Calculated properties

Q: What does DD-PBE0 on HSE06 geometries give for Ca on Ga's site next to Sc on Ga's site in wurtzite GaN [P63mc] (charge +1, spin 1, about Cs symmetry, nucleus: Ga with 4 N at 1.91 to 1.99 Å, 1.99 Å from the atom with the most spin, mean of 2 alike) (remark: the isotropic part lacks core polarization)?
A: The A<sub>iso</sub>(⁶⁹Ga) is -40.3 MHz and the ⁶⁹Ga anisotropic hyperfine parameter b (A∥ = a + 2b) is 0.91 MHz.